crystal; symmetry; system; method; remark; surface energy [J/m²]
Au-Cu-Zn compound AuCu₂Zn; Pmmm; (110) face, 17.4 Å film; HSE; doubtful: it includes the strain energy of another functional's geometry; 1.00
Zr-Fe-Cu compound Zr₃Fe₂Cu; P4/mmm; (110) face, 4.4 Å film; HSE; doubtful: it includes the strain energy of another functional's geometry; 1.96
Au-Zn compound Au₂Zn₃; Fdd2; (100) face, 6.9 Å film; r²SCAN+D4; -; 0.93
Ba-Ir-Ni-Cu compound BaIrNiCu; R3m; (112̄0) face, 4.2 Å film; PBEsol+SOC; -; 1.43
low-cristobalite BeF₂(001) surface; -; 9.9 Å film; TPSS; doubtful: it includes the strain energy of another functional's geometry; 0.71
Ba2SrAg; Pnma; (010) surface, 5.5 Å film; GGA-PBEsol; -; 0.40
YPdAs₂ (yttrium palladium arsenide); P4/nmm; (100) face, 12.0 Å film; HSE12s; doubtful: it includes the strain energy of another functional's geometry; 1.00
Ti-Al compound Ti₃Al₇; C2/m; (110) face, 3.7 Å film; SCAN+rVV10; doubtful: it includes the strain energy of another functional's geometry; 2.00
LaMn₃Ge₂ (lanthanum manganese germanide); P6₃/mmc; (101̄0) face, 7.0 Å film; PET-OMat-S (machine-learned potential); -; 1.31
Cs2SrZn2S4; C2/m; (010) surface, 4.1 Å film; GGA-PBEsol; -; 0.44
Hf-Ga-Bi compound Hf₆GaBi₂; P6̄2m; (101̄0) face, 13.1 Å film; HSE12s; doubtful: it includes the strain energy of another functional's geometry; 1.50
Sr-Sc-Zn compound SrSc₄Zn₅; P4/mmm; (110) face, 9.6 Å film; PET-OMat-S (machine-learned potential); -; 0.89
CdHg4Se2Te3; I-4m2; (100) surface, 9.0 Å film; r²SCAN; -; 0.17
Cr-Co compound CrCo₂; Cmcm; (010) face, 12.8 Å film; GGA-PBEsol; -; 3.47
Mo-Ir compound MoIr₈; I4/mmm; (100) face, 8.1 Å film; r²SCAN; -; 3.20
Sc-Pt-Au compound Sc₅PtAu₄; P4/mmm; (110) face, 7.1 Å film; GGA-PBEsol; -; 1.30
ordered In₀.₅Al₀.₅As(112̄0) surface; P3m1; 8.3 Å film; PET-MAD-S 1.6 (machine-learned potential); -; 0.58
SrCaZnP₂ (strontium calcium zinc phosphide); Cmc2₁; (100) face, 8.2 Å film; DFT-LDA; doubtful: it includes the strain energy of another functional's geometry; 1.17
GdBi; Fm-3m; (001) surface, 15.7 Å film; r²SCAN; doubtful: it includes the strain energy of another functional's geometry; 0.52
HgAg₂GeS₃Te(010) surface; Cm; 4.0 Å film; mBEEF; doubtful: it includes the strain energy of another functional's geometry; 0.26
Nb2Co3Ag; Ama2; (010) surface, 12.4 Å film; r²SCAN; -; 2.18
Co3Pd; P63/mmc; (10-10) surface, 8.9 Å film; WC; doubtful: it includes the strain energy of another functional's geometry; 2.19
Ag-Al compound Ag₅Al₃; R3m; (112̄0) face, 7.3 Å film; GGA-PBEsol; -; 1.14
Y4Ag; I4/mmm; (101) surface, 6.9 Å film; r²SCAN; -; 1.11
WHg₂TlF₆ (tungsten mercury thallium fluoride); Immm; (001) face, 9.7 Å film; HSE; doubtful: it includes the strain energy of another functional's geometry; 0.01
Co-Cu-Al compound CoCuAl₅; R3m; (112̄0) face, 4.2 Å film; GGA-PBEsol; -; 1.45
CrPdAs; Pnma; (010) surface, 3.8 Å film; mBEEF; doubtful: it includes the strain energy of another functional's geometry; 1.02
ZnCd₂SeTe₂(100) surface; I4̄m2; 4.4 Å film; r²SCAN; -; 0.26
YSc₂N₃ (yttrium scandium nitride); Pmmn; (100) face, 9.7 Å film; r²SCAN; -; 2.55
Ti-Ta-W compound TiTaW₂; F4̄3m; (110) face, 11.2 Å film; r²SCAN+SOC; -; 2.75
Cd₃S₂Te(010) surface; Imm2; 12.8 Å film; HSE; -; 0.40
H₂V₂O₅(100) surface; C2/m; 6.0 Å film; GAM; doubtful: it includes the strain energy of another functional's geometry; 0.17